Simulation summary

Formula	Space group	System	Method	Remark	Maximum zone-center phonon frequency (no LO-TO splitting) [cm^-1]
Cs3TeO4F	P-43m	+3% biaxial strain in the (111) plane	r2SCAN	without LO-TO splitting	789